Simulation summary

At the HSE06 level, O_i near the a-HfO<sub>2</sub>/a-Al<sub>2</sub>O<sub>3</sub> interface (0.9 Å into the amorphous HfO2 from interface 1, bonded to 1 Hf + 1 O at charge +2, bonded to 2 Al + 1 Hf at charge -2) (remark: one site in one model; includes a wider rearrangement of the stack; not converged with the cell's size; this method missed its lab check) shows a (+2/+1) charge transition level above the a-HfO<sub>2</sub> VBM of 1.02 eV, a trap depth below the conduction band of amorphous HfO<sub>2</sub>, +2/+1 transition of 4.54 eV, a (+2/+1) charge transition level above the a-Al<sub>2</sub>O<sub>3</sub> VBM of 1.17 eV, a trap depth below the conduction band of amorphous Al<sub>2</sub>O<sub>3</sub>, +2/+1 transition of 4.27 eV, a (+1/0) charge transition level above the a-HfO<sub>2</sub> VBM of 1.64 eV and a trap depth below the conduction band of amorphous HfO<sub>2</sub>, +1/0 transition of 3.91 eV.